Calculations on Li2InAlSSe3 [P1, no. 1] with PBE0 yield a calculated smallest valence-to-conduction band gap at the same k-point of 4.030 eV and a 50th-percentile optical transition energy of 7.686 eV. Calculations on PuMn2 [Fd-3m, no. 227] with HISS yield a calculated band-gap energy of 0.00 eV. Calculations on TiWPt2Al4 [Pmm2, no. 25] (biaxially strained by -3% in the (001) plane) with r²SCAN yield an atomic volume of 14.6 Å^3/atom. Calculations on Ti4Au [Fmmm] with GGA-PBEsol (remark: doubtful: it relaxed to a cell whose proportions differ from the given one's by over 8%) yield a calculated band-gap energy of 0.00 eV.